DFT results

Calculations on monoclinic Pd8AgGe2 [C2/m] with MACE-MPA-0 (machine-learned potential) yield a lowest zone-center optical phonon frequency (negative if imaginary) of 58.42 1/cm.